Simulation summary

HgO2Sb [#166] was studied in SevenNet-0 (machine-learned potential) (remark: doubtful: it relaxed to a cell whose proportions differ from the given one's by over 8%), where its elastic constant C44 equals 0.45 GPa and its ν_VRH equals 0.262. KLaO6Zr2 [#123] was studied in MACE-MPA-0 (machine-learned potential), where its elastic constant C44 equals 61.69 GPa, its ν_VRH equals 0.292, its v_L (polycrystal) equals 7.196 km/s, its transverse wave speed c_T in a polycrystalline solid equals 3.902 km/s and its Debye temperature from elastic wave velocities equals 531.1 K. CoCu3 [R-3m] was studied in EAM (force field), where its elastic constant C44 equals 44.61 GPa, its ν_VRH equals 0.324, its v_L (polycrystal) equals 4.812 km/s, its transverse wave speed c_T in a polycrystalline solid equals 2.457 km/s and its Debye temperature from elastic wave velocities equals 361.5 K. Within PET-OMat-S (machine-learned potential), NiCuAl2 [R3m] is found to have an elastic constant C44 of 47.88 GPa, a ν_VRH of 0.332, a v_L (polycrystal) of 5.707 km/s, a transverse wave speed c_T in a polycrystalline solid of 2.860 km/s and a Debye temperature from elastic wave velocities of 402.4 K. Within PET-MAD-S 1.6 (machine-learned potential), GaB6As5Sb2 [R3m] is found to have an elastic constant C44 of 74.10 GPa, a ν_VRH of 0.192, an empirically estimated Vickers hardness of 12.92 GPa, a v_L (polycrystal) of 6.375 km/s, a transverse wave speed c_T in a polycrystalline solid of 3.935 km/s and a Debye temperature from elastic wave velocities of 511.2 K. In the lab, YAlO3 (perovskite structure, Pnma) shows a longitudinal speed of sound of 8.12 km/s (polycrystal) and a transverse speed of sound of 4.57 km/s (polycrystal). cubic perovskite yttrium monoaluminate was studied in DFT-r2SCAN, where its elastic constant C44 equals 164.6 GPa, its ν_VRH equals 0.217, its v_L (polycrystal) equals 8.855 km/s, its transverse wave speed c_T in a polycrystalline solid equals 5.321 km/s and its Debye temperature from elastic wave velocities equals 813.9 K. Measurements on Ag (Fm-3m) find a C44 of 46 GPa (single crystal, 300 K), a Poisson's ratio of 0.38 (bulk), a longitudinal speed of sound of 3650 m/s (298 K), a transverse speed of sound of 1610 m/s (298 K) and a Debye temperature of 225 K (fcc, bulk value). Within DFT-PBEsol, metallic silver is found to have an elastic constant C44 of 53.18 GPa, a ν_VRH of 0.367, a v_L (polycrystal) of 3.929 km/s, a transverse wave speed c_T in a polycrystalline solid of 1.801 km/s and a Debye temperature from elastic wave velocities of 236.5 K. Within PET-MAD-S 1.6 (machine-learned potential), FH2Sc [#123] (on the lattice of InH2F) is found to have an elastic constant C44 of 17.23 GPa, a ν_VRH of 0.335, a v_L (polycrystal) of 6.736 km/s, a transverse wave speed c_T in a polycrystalline solid of 3.359 km/s and a Debye temperature from elastic wave velocities of 454.7 K.